HSE06 on r2SCAN geometries run on amorphous InGaZnO4 (cooled at 270 K/ps), Zn atom (bonded to 4 O; 3.89 Å from the defect) at an O vacancy holding one H (charge -1; as H on metal; the missing O was bonded to 2 In, 1 Ga and 1 Zn; nearest metals Ga at 1.8 Å, Zn at 1.9 Å, In at 2.3 Å, In at 3.5 Å and In at 3.6 Å) (remark: such values missed their lab check; a learned potential made the glass; metals trap two of the electrons, and in HSE06 such forms are almost never as stable as charge +1; includes a lasting rearrangement of the glass) finished: ⁶⁷Zn C_Q = 20.7 MHz